DFT results

With r2SCAN meta-GGA, we obtain for a (110) slab of Cs5HF4 in #87 (thickness t = 6.7 Å) an ionization energy of 3.28 eV. Calculations on a (010) slab of CaTiF6 in #12 (thickness t = 11.6 Å) with HISS yield an ionization energy of 11.22 eV. Calculations on a (110) slab of MoO2 in #225 (thickness t = 8.7 Å) with r2SCAN+D3(BJ)-ATM yield an ionization energy of 4.20 eV. With PBEsol+D3(BJ), we obtain for a (110) slab of wurtzite-derived Mg2SbN3 in #36 (thickness t = 10.2 Å) an ionization energy of 5.32 eV.